{"compound": "Cu6AlGe", "space_group": "No. 25", "method": "r2SCAN", "plasma energy ħω_p [eV]": 7.3, "Fermi velocity v_F (rms) [×10⁶ m/s]": 0.95, "total density of states at E_F (spin up + spin down) [per eV per atom]": 0.28, "total e–ph coupling constant": 0.29, "transport EPC parameter": 0.30, "phonon energy at which the cumulative transport electron-phonon coupling reaches half its total [meV]": 16}